DFT results

YAuSi (space group P6̄2m); OFR2; formation energy -0.8 eV per atom
Ca₆MgCd₃InGa (space group I4mm); r²SCAN; formation energy -0.4 eV per atom
Ba₂Bi₂O₂Te₂S (space group C2/m); GGA-PBEsol; formation energy -1.5 eV per atom
B₂PAs (space group I4̄2d); DFT-LDA; formation energy -0.2 eV per atom
Ni₂CuAl₂ (space group P3m1); MS-PBEl; formation energy -0.4 eV per atom
BaMgAu₂Zn (space group I4̄m2); r2SCAN-L; formation energy -0.6 eV per atom
La₂AsSe (space group P4/mmm); HSE (remark: doubtful: it includes the strain energy of another functional's geometry); formation energy -2.1 eV per atom
Ta₃W₂Mo (space group P4/mmm); GGA-PBEsol; formation energy -0.1 eV per atom